DFT results

* orthorhombic MgCa6Sr in No. 38: DFT (r2SCAN) magnetic moment at the Mg site 0.16 μ_B